We ran DFT-r2SCAN on NaRhF₄ (P2₁/c, monoclinic) and found that its volume is 13 Å³ per atom.